Computed values

[hybrid DFT (HSE06)] HfSn2 (P6222), r2SCAN structure: ballistic conductance per unit area across the (0001) plane = 0.408 ×10¹⁵ S/m², ballistic conductance per unit area across the (10-10) plane = 0.480 ×10¹⁵ S/m², ballistic conductance per unit area across the (11-20) plane = 0.483 ×10¹⁵ S/m², ballistic conductance per unit area across the (10-11) plane = 0.463 ×10¹⁵ S/m²
[DFT (r2SCAN)] Y2Rh3Sn5 (Cmc21), r2SCAN-optimized geometry with lattice parameters a < c < b: ballistic conductance per unit area across the (001) plane = 0.220 ×10¹⁵ S/m², ballistic conductance per unit area across the (100) plane = 0.522 ×10¹⁵ S/m², ballistic conductance per unit area across the (010) plane = 0.131 ×10¹⁵ S/m², ballistic conductance per unit area across the (110) plane = 0.515 ×10¹⁵ S/m², ballistic conductance per unit area across the (101) plane = 0.472 ×10¹⁵ S/m², ballistic conductance per unit area across the (011) plane = 0.217 ×10¹⁵ S/m²
[DFT (PBEsol)] D022 NbPd3, geometry optimized at the r²SCAN level: ballistic conductance per unit area across the (001) plane = 0.465 ×10¹⁵ S/m², ballistic conductance per unit area across the (100) plane = 0.589 ×10¹⁵ S/m², ballistic conductance per unit area across the (110) plane = 0.630 ×10¹⁵ S/m², ballistic conductance per unit area across the (101) plane = 0.563 ×10¹⁵ S/m², ballistic conductance per unit area across the (111) plane = 0.611 ×10¹⁵ S/m²
[DFT (r2SCAN)] Lu3Cu4Ge4 (Immm), r2SCAN structure, axes a < b < c: ballistic conductance per unit area across the (001) plane = 0.189 ×10¹⁵ S/m², ballistic conductance per unit area across the (100) plane = 0.299 ×10¹⁵ S/m², ballistic conductance per unit area across the (010) plane = 0.227 ×10¹⁵ S/m², ballistic conductance per unit area across the (110) plane = 0.295 ×10¹⁵ S/m², ballistic conductance per unit area across the (101) plane = 0.294 ×10¹⁵ S/m², ballistic conductance per unit area across the (011) plane = 0.231 ×10¹⁵ S/m²
[LAK] CaRhIn4 (Pmma), r2SCAN structure, axes b < c < a: ballistic conductance per unit area across the (111) plane = 0.293 ×10¹⁵ S/m²
[hybrid DFT (HSE06)] CsCl-type OsAl, geometry optimized at the r²SCAN level: ballistic conductance per unit area across the (001) plane = 1.25 ×10¹⁵ S/m², ballistic conductance per unit area across the (110) plane = 1.35 ×10¹⁵ S/m², ballistic conductance per unit area across the (111) plane = 1.37 ×10¹⁵ S/m²
[DFT (r2SCAN)] YRhB4 (Pbam), r2SCAN-relaxed structure, c < a < b: ballistic conductance per unit area across the (001) plane = 0.233 ×10¹⁵ S/m², ballistic conductance per unit area across the (100) plane = 0.304 ×10¹⁵ S/m², ballistic conductance per unit area across the (010) plane = 0.329 ×10¹⁵ S/m², ballistic conductance per unit area across the (110) plane = 0.317 ×10¹⁵ S/m², ballistic conductance per unit area across the (101) plane = 0.255 ×10¹⁵ S/m², ballistic conductance per unit area across the (011) plane = 0.246 ×10¹⁵ S/m²
[r2SCAN + SOC] Zr2Al (I4/mcm), r2SCAN structure: ballistic conductance per unit area across the (001) plane = 0.637 ×10¹⁵ S/m², ballistic conductance per unit area across the (100) plane = 0.494 ×10¹⁵ S/m², ballistic conductance per unit area across the (110) plane = 0.498 ×10¹⁵ S/m², ballistic conductance per unit area across the (101) plane = 0.647 ×10¹⁵ S/m², ballistic conductance per unit area across the (111) plane = 0.620 ×10¹⁵ S/m²
[DFT (PBEsol)] ZrCo2Si2 (I4/mmm) (remark: not checked against measurements): ballistic conductance per unit area across the (001) plane = 0.775 ×10¹⁵ S/m², ballistic conductance per unit area across the (100) plane = 0.518 ×10¹⁵ S/m², ballistic conductance per unit area across the (110) plane = 0.505 ×10¹⁵ S/m², ballistic conductance per unit area across the (101) plane = 0.563 ×10¹⁵ S/m², ballistic conductance per unit area across the (111) plane = 0.533 ×10¹⁵ S/m², ⟨G/A⟩ in the ballistic limit, averaged over all plane normals = 0.615 ×10¹⁵ S/m²
[DFT (r2SCAN)] LuCoGa5 (P4/mmm), r2SCAN structure: ballistic conductance per unit area across the (001) plane = 0.334 ×10¹⁵ S/m², ballistic conductance per unit area across the (100) plane = 0.484 ×10¹⁵ S/m², ballistic conductance per unit area across the (110) plane = 0.523 ×10¹⁵ S/m², ballistic conductance per unit area across the (101) plane = 0.465 ×10¹⁵ S/m², ballistic conductance per unit area across the (111) plane = 0.497 ×10¹⁵ S/m²
[hybrid DFT (HSE06)] Li2AgIn (F-43m), geometry optimized at the r²SCAN level: ballistic conductance per unit area across the (001) plane = 0.778 ×10¹⁵ S/m², ballistic conductance per unit area across the (110) plane = 0.756 ×10¹⁵ S/m², ballistic conductance per unit area across the (111) plane = 0.780 ×10¹⁵ S/m²
[DFT (r2SCAN)] Mg2Cu (Fddd), a < b < c (remark: not checked against measurements): ballistic conductance per unit area across the (001) plane = 0.478 ×10¹⁵ S/m², ballistic conductance per unit area across the (100) plane = 0.591 ×10¹⁵ S/m², ballistic conductance per unit area across the (010) plane = 0.533 ×10¹⁵ S/m², ballistic conductance per unit area across the (110) plane = 0.569 ×10¹⁵ S/m², ballistic conductance per unit area across the (101) plane = 0.585 ×10¹⁵ S/m², ballistic conductance per unit area across the (011) plane = 0.518 ×10¹⁵ S/m²
[DFT (r2SCAN)] LuAlSi (Cmcm), r2SCAN structure, axes a < c < b: ballistic conductance per unit area across the (001) plane = 0.372 ×10¹⁵ S/m², ballistic conductance per unit area across the (100) plane = 0.528 ×10¹⁵ S/m², ballistic conductance per unit area across the (010) plane = 0.288 ×10¹⁵ S/m², ballistic conductance per unit area across the (110) plane = 0.501 ×10¹⁵ S/m², ballistic conductance per unit area across the (101) plane = 0.472 ×10¹⁵ S/m², ballistic conductance per unit area across the (011) plane = 0.364 ×10¹⁵ S/m²
[RPBE] Ga (Cmcm) (remark: not checked against measurements; the lattice has imaginary phonons at 295 K in one or more functionals): ballistic conductance per unit area across the (001) plane = 1.17 ×10¹⁵ S/m², ballistic conductance per unit area across the (100) plane = 0.948 ×10¹⁵ S/m², ballistic conductance per unit area across the (010) plane = 1.01 ×10¹⁵ S/m², ballistic conductance per unit area across the (110) plane = 0.967 ×10¹⁵ S/m², ballistic conductance per unit area across the (101) plane = 1.09 ×10¹⁵ S/m², ballistic conductance per unit area across the (011) plane = 1.13 ×10¹⁵ S/m²
[RPBE] Ti2Rh (I4/mmm) (remark: not checked against measurements): ballistic conductance per unit area across the (001) plane = 0.404 ×10¹⁵ S/m², ballistic conductance per unit area across the (100) plane = 0.571 ×10¹⁵ S/m², ballistic conductance per unit area across the (110) plane = 0.497 ×10¹⁵ S/m², ballistic conductance per unit area across the (101) plane = 0.552 ×10¹⁵ S/m², ballistic conductance per unit area across the (111) plane = 0.501 ×10¹⁵ S/m², ⟨G/A⟩ in the ballistic limit, averaged over all plane normals = 0.492 ×10¹⁵ S/m²
[r2SCAN + SOC] Zr5Sn3P (P63/mcm), geometry optimized at the r²SCAN level: ballistic conductance per unit area across the (0001) plane = 0.360 ×10¹⁵ S/m², ballistic conductance per unit area across the (10-10) plane = 0.235 ×10¹⁵ S/m², ballistic conductance per unit area across the (11-20) plane = 0.238 ×10¹⁵ S/m², ballistic conductance per unit area across the (10-11) plane = 0.331 ×10¹⁵ S/m²
[hybrid DFT (HSE06)] La3Ga (Pm-3m), geometry optimized at the r²SCAN level (remark: the lattice has imaginary phonons at 295 K in one or more functionals): ballistic conductance per unit area across the (001) plane = 0.647 ×10¹⁵ S/m², ballistic conductance per unit area across the (110) plane = 0.669 ×10¹⁵ S/m², ballistic conductance per unit area across the (111) plane = 0.679 ×10¹⁵ S/m²
[TASK] Al5W (P6322) (remark: not checked against measurements): ballistic conductance per unit area across the (0001) plane = 0.284 ×10¹⁵ S/m², ballistic conductance per unit area across the (10-10) plane = 0.304 ×10¹⁵ S/m², ballistic conductance per unit area across the (11-20) plane = 0.309 ×10¹⁵ S/m², ballistic conductance per unit area across the (10-11) plane = 0.293 ×10¹⁵ S/m², ⟨G/A⟩ in the ballistic limit, averaged over all plane normals = 0.295 ×10¹⁵ S/m²
[DFT (PBEsol)] LiRuSn4 (I4/mcm), r2SCAN structure: ballistic conductance per unit area across the (001) plane = 0.465 ×10¹⁵ S/m², ballistic conductance per unit area across the (100) plane = 0.296 ×10¹⁵ S/m², ballistic conductance per unit area across the (110) plane = 0.290 ×10¹⁵ S/m², ballistic conductance per unit area across the (101) plane = 0.371 ×10¹⁵ S/m², ballistic conductance per unit area across the (111) plane = 0.343 ×10¹⁵ S/m²
[hybrid DFT (HSE06)] Mo2CoB2 (Immm) (remark: not checked against measurements; this method has a lower state, which isn't used): ballistic conductance per unit area across the (111) plane = 0.731 ×10¹⁵ S/m², ⟨G/A⟩ in the ballistic limit, averaged over all plane normals = 0.727 ×10¹⁵ S/m²
[LAK] MnP-type molybdenum monoarsenide, r²SCAN geometry, b < a < c setting: ballistic conductance per unit area across the (001) plane = 0.296 ×10¹⁵ S/m², ballistic conductance per unit area across the (100) plane = 0.428 ×10¹⁵ S/m², ballistic conductance per unit area across the (010) plane = 0.393 ×10¹⁵ S/m², ballistic conductance per unit area across the (110) plane = 0.402 ×10¹⁵ S/m², ballistic conductance per unit area across the (101) plane = 0.376 ×10¹⁵ S/m², ballistic conductance per unit area across the (011) plane = 0.379 ×10¹⁵ S/m²
[hybrid DFT (HSE06)] L10 TiGa (P4/mmm) (remark: not checked against measurements): ballistic conductance per unit area across the (001) plane = 0.583 ×10¹⁵ S/m², ballistic conductance per unit area across the (100) plane = 0.731 ×10¹⁵ S/m², ballistic conductance per unit area across the (110) plane = 0.809 ×10¹⁵ S/m², ballistic conductance per unit area across the (101) plane = 0.719 ×10¹⁵ S/m², ballistic conductance per unit area across the (111) plane = 0.798 ×10¹⁵ S/m², ⟨G/A⟩ in the ballistic limit, averaged over all plane normals = 0.739 ×10¹⁵ S/m²
[DFT (PBEsol)] Lu3Ni7B2 (P63/mmc), geometry optimized at the r²SCAN level: ballistic conductance per unit area across the (0001) plane = 0.498 ×10¹⁵ S/m², ballistic conductance per unit area across the (10-10) plane = 0.334 ×10¹⁵ S/m², ballistic conductance per unit area across the (11-20) plane = 0.339 ×10¹⁵ S/m², ballistic conductance per unit area across the (10-11) plane = 0.365 ×10¹⁵ S/m²
[DFT (PBEsol)] Na3AgIn2 (Fd-3m), geometry optimized at the r²SCAN level: ballistic conductance per unit area across the (001) plane = 0.220 ×10¹⁵ S/m², ballistic conductance per unit area across the (110) plane = 0.223 ×10¹⁵ S/m², ballistic conductance per unit area across the (111) plane = 0.213 ×10¹⁵ S/m²